DFT results

r2SCAN+rVV10 gives SbBr2 (I4/mcm) a heat of formation of -0.46 eV/atom.